First-principles data

formula  space group  case  method  result
KHI2  R-3m  -  r2SCAN  hole mass (harmonic mean over directions) 1.044 m_e; elastic constant C11 8.02 GPa; elastic constant C12 6.24 GPa; elastic constant C13 8.07 GPa; elastic constant C33 20.17 GPa
lanthanum tantalate (LaTaO4)  Pbca  +1.2% biaxial strain in the (001) plane  HSE06  calculated smallest direct gap 4.231 eV; hole mass (harmonic mean over directions) 0.908 m_e; energy relative to the unstrained cell 3.921 meV/atom; mean in-plane stress, positive in tension 3.459 GPa